| crystal | space group | method | remark | enthalpy of mixing ΔH_mix from the P4mm end members SrCaRu2Ge2 and SrCaRu2Si2 [meV atom⁻¹] |
|---|---|---|---|---|
| ordered Sr0.5Ca0.5RuSi0.5Ge0.5 | P4mm | optB88-vdW | doubtful: it includes the strain energy of another functional's geometry | -4.639 |